DFT results

α-cristobalite SiO2(101) with 4.9 single silanols per nm², after replacing 3.7 OH per nm² by Cl, 1.63 nm² cell by r2SCAN+rVV10 -> number of cleaved back bonds in the supercell 0.0
initially clean NiAl(110) after adsorption of 8.7 O atoms per nm², in-plane supercell area: 0.92 nm2 by r2SCAN+rVV10 (remark: a rebuilt layer, which a real surface needn't reach; r2SCAN+rVV10's magnetism here may be an artefact) -> number of cleaved back bonds in the supercell 26
copper (110) surface, bare before adsorption, with 16.7 × 10¹⁴ H atoms/cm² adsorbed, in-plane supercell area: 0.72 nm2 by r2SCAN+rVV10 (remark: a rebuilt layer, which a real surface needn't reach) -> number of cleaved back bonds in the supercell 10
platinum (111) surface, bare before adsorption, with 1.2 × 10¹⁴ O atoms/cm² adsorbed, in-plane supercell area: 0.80 nm2 by r2SCAN+rVV10 (remark: r2SCAN+rVV10's magnetism here may be an artefact) -> number of cleaved back bonds in the supercell 0.0
OH-terminated a-InGaZnO4 (rearranged) after substitution of F for 1.7 OH per nm², in-plane supercell area: 1.16 nm2 by r2SCAN+rVV10 (remark: one patch of a glass that a learned potential made) -> number of cleaved back bonds in the supercell 0.0
aminated monoclinic HfO2(001), with 3.8 bridging NH2 and 3.8 bridging OH per nm², after adsorbing 7.6 HF per nm², 1.05 nm² cell by r2SCAN+rVV10 (remark: a rebuilt layer, which a real surface needn't reach; the starting surface has a lower form) -> number of cleaved back bonds in the supercell 8
reconstructed fluorinated rutile TiO2(110) surface bearing both bridging and terminal F, with 1.7 HF adsorbed per nm², in-plane supercell area: 1.15 nm2 by r2SCAN+rVV10 (remark: a rebuilt layer, which a real surface needn't reach; sensitive to the slab's thickness) -> number of cleaved back bonds in the supercell 10
a rearranged form of fluorinated wurtzite ZnO(10-10), with F, after adsorbing 0.7 HF per nm², 1.34 nm² cell by r2SCAN+rVV10 (remark: a rebuilt layer, which a real surface needn't reach) -> number of cleaved back bonds in the supercell 4
Si0.5Ge0.5(100)-(2×1) with one H per dimer atom, after substituting Cl for 6.5 H per nm², in-plane supercell area: 1.23 nm2 by r2SCAN+rVV10 (remark: one random arrangement of the alloy) -> number of cleaved back bonds in the supercell 0.0
initially clean TiN(100) after adsorption of 1.4 Cl atoms per nm², in-plane supercell area: 0.71 nm2 by r2SCAN+rVV10 -> number of cleaved back bonds in the supercell 0.0
structurally rearranged NH2- and NH-functionalized amorphous Si3N4 with bromine in place of 1.7 NH2 groups per square nanometer, in-plane supercell area: 1.16 nm2 by r2SCAN+rVV10 (remark: one patch of a glass that a learned potential made) -> number of cleaved back bonds in the supercell 0.0
aluminum (100) surface, bare before adsorption, with 6.3 × 10¹⁴ Cl atoms/cm² adsorbed, in-plane supercell area: 1.27 nm2 by r2SCAN+rVV10 (remark: a rebuilt layer, which a real surface needn't reach) -> number of cleaved back bonds in the supercell 21
initially bare amorphous Al2O3 surface after substitution of 2 Cl for each of 5.4 O atoms per nm², in-plane supercell area: 1.11 nm2 by r2SCAN+rVV10 (remark: a rebuilt layer, which a real surface needn't reach; one patch of a glass that a learned potential made) -> number of cleaved back bonds in the supercell 9